With PBE+D3(BJ), we obtain for ordered In0.5Ga0.5Se0.5Te0.5 (P-6m2) a softest optical mode frequency at q = 0 (negative if unstable) of 18.76 cm^-1.

With PBE+D3(BJ), we obtain for niobium molybdenum sulfide (NbMoS4) (P-6m2) (+2% isotropic strain within the (0001) plane) a volume of 18.6 A^3/atom.

With MACE-MPA-0 (machine-learned potential), we obtain for the Rh-Co-Al compound RhCoAl4 (P4/mmm) a bulk modulus B0 of 133 GPa.

Calculations on PbGe3Se4 (Pm) (-1.5% isotropic strain within the (001) plane) with r2SCAN+rVV10 yield a length of lattice vector a of 4.463 Å, a lattice constant b of 3.859 Å, a lattice parameter c of 11.28 Å, a ρ of 6.333 g/cm3, an average nearest-neighbor distance of 2.580 Å and a shortest bond length from Pb to its first coordination sphere of 2.862 Å.

Calculations on hafnium tungsten silicide (HfWSi4) (C2/m) with DFT (PBE) yield a calculated energy gap of 0.00 eV.

With DFT (PBE), we obtain for a sheet of ordered InTe0.5Se0.5 a length of lattice vector a of 4.237 Å, an average nearest-neighbor distance of 2.779 Å, a distance between the outermost atomic planes of 5.479 Å, a shortest bond length from Te to its first coordination sphere of 2.850 Å and a longest Te bond length in the first coordination shell of 2.850 Å.

Calculations on ordered Sn0.5Ge0.5O (Cmc2_1) (3 GPa) with HSE06@PBE yield a calculated direct gap Eg,dir of 2.666 eV.

Calculations on lead ruthenium antimonide (PbRuSb2) (R3m) (4 GPa) with rSCAN yield a mean density of states in a window of roughly ±0.2 eV centred on EF of 0.672 states/eV per atom and a mean carrier speed at the Fermi energy of 4.903 10⁵ m/s.